rev-vdW-DF2 gives an ordered monolayer of the carboxylic acid C7H5F9O2 (R-COOH → RCOO* + ½ H2, R = 1H,1H,2H,2H-perfluorohexyl) on pristine Ta(110) (packing density 2.61 molecules/nm², 1 per supercell) (remark: not checked against measurements; a carboxylate has bent over, and binds through its carbon too) a reaction energy per molecule (from the uncoated surface and the gas, negative if favourable) of -3.85 eV and a reaction energy per area (from the uncoated surface and the gas, negative if favourable) of -10.0 eV/nm². r2SCAN+rVV10 gives the band of the antisymmetric Mo-O stretch of O bonded to La and Mo (2 modes per cell) at the reacting site after the step MoO2Cl2 → MoO2Cl* + Cl* on bare La2O3(0001) in its hexagonal phase (cell area 1.2 nm²) (remark: not checked against measurements; the product may have lower forms) an infrared intensity (per cell, field normal to the surface) of 0.9 km/mol. r2SCAN+rVV10 predicts that a free-standing α-Al2O3(10-10) slab (corundum, R-3c) with 8 cation layers (indexing cell 4.8 × 4.8 × 13.0 Å, 2×1 surface supercell, bare faces, 2 Mg-for-Al and 1 O vacancy per 123 Å² cell, dopants in the second cation layer from the surface) (remark: not checked against measurements; includes a move of the O vacancy to the surface) has a mean change on doping in the bond vectors of cation layer 7 (counted from the face near the dopants) of 0.01 Å and a mean change on doping in the bond vectors of cation layer 8 (counted from the face near the dopants) of 0.01 Å. HSE06//r2SCAN+rVV10 gives hydroxylated bixbyite Y2O3(111), with 3.1 bridging OH per nm², after adsorbing 1.0 HCl per nm² (1.94 nm² cell) (remark: a rebuilt layer, which a real surface needn't reach) a shift of the vacuum level from the unmodified surface (against the potential deep in the slab) of 0.31 eV. ωB97M-V/SMD//B3LYP-D4 predicts that the aqueous cleavage of the Si-Si bond of SiH2(OH)-SiH3 (a cluster model of silicon) by NH2O⁻ (3 further explicit waters, etchant at 1 mol/L, associative path) (remark: this method missed its lab check) has a Gibbs energy barrier at 25 °C (largest rise from the reactants or any minimum reached first) of 27.2 kJ/mol and a log10 of the Eyring rate per bond in s⁻¹ (25 °C, 1 mol/L of etchant) of 8.0. r2SCAN gives Ag grain-boundary diffusion in the Σ = 11 (113)[1-10] symmetric tilt GB of FCC Ir (remark: this method missed its lab check) a segregation energy from its most stable site in bulk Ir (negative if bound) of -0.44 eV. r2SCAN with HSE06 band edges gives the Na interstitial in tetragonal ordered In0.5Al0.5P in P-4m2 (optimal growth conditions for doping, Na at -0.6 eV on a chemical-potential scale where the pure element is 0) (remark: a lower state may be missing; not checked against measurements) a formation energy with Fermi level at valence band top (charge +1) of 0.06 eV and a formation energy with Fermi level in mid gap of 1.19 eV. ωB97X-V predicts that gaseous Ru(CH3CH(CH3)O)(Me-amd)(CO)2 (Me-amd: N,N'-dimethylacetamidinate) has a dipole moment of 3.77 D. RPBE//rev-vdW-DF2 predicts that the elementary step SiH3CH3* → CH3* + SiH3* on the Si-terminated tetragonal MoSi2(112) slab bearing 12.1 O per nm² (surface cell area 1.24 nm²) (remark: the layer has a lower arrangement that the search missed; the surface itself rearranges; may include a further rebuilding of the surface; only an estimate, as no saddle converged; it binds differently on the clean surface) has an energy of the transition state less that on the clean surface, both relative to the gas of 0.11 eV. harmonic transition-state theory on r2SCAN+rVV10//rev-vdW-DF2 predicts that the reaction Al(CH3)2Cl* → Al(CH3)2* + Cl* on Al/Sc-terminated Al3Sc(111) precovered with 2.5 (MeCp) per nm² (surface cell area 2.03 nm²) (remark: the same calculation in rev-vdW-DF2 missed its lab check on clean surfaces' barriers; the surface itself rearranges; the layer rearranges into a higher form than its reference, and a lower one may exist; may include a further rebuilding of the surface; may be too fast, as any rise to the separated fragments isn't counted) has a log10 of the forward rate constant in s⁻¹ (200 °C) of 9.0, a log10 of the forward rate constant in s⁻¹ (300 °C) of 9.5, a log10 of the forward rate constant in s⁻¹ (400 °C) of 9.9 and a log10 of the reaction probability per collision from the gas (300 °C, if the layer doesn't block it) of -0.6. HSE06 ΔSCF gives an N atom (bonded to 1 H at 1.02 Å and 2 Si at 1.75 to 1.89 Å; 3.5 Å from the defect's centre; 1.9 Å into the amorphous Si3N4 from the interface at the N face (000-1) of GaN) at an N vacancy (charge -1; 5.3 Å into the amorphous Si3N4 from the interface at the N face (000-1) of GaN) in a stack of Si3N4 on the polar faces of GaN (remark: atoms' shifts narrowly missed their lab check; one small model of the interface) a core-level N 1s binding-energy shift (relative to the same atom without the defect) of -0.73 eV. rev-vdW-DF2 gives the elementary step Ru(acac)2(CO)2* → Ru(acac)2(CO)* + CO* on Ru(10-15) with 5.9 O nm⁻² preadsorbed (1.69 nm² cell, acac: acetylacetonate) (remark: this method missed its lab check on clean surfaces' barriers; the layer rearranges into a higher form than its reference, and a lower one may exist; the search may have missed a lower arrangement of the layer) an activation barrier from the adsorbed reactant of 0.13 eV.